{"formula": "La2Ir(10-10) surface", "sg": "P-3m1", "case": "7.3 Å film", "xc": "MGGAC", "workfunction [eV]": 2.55}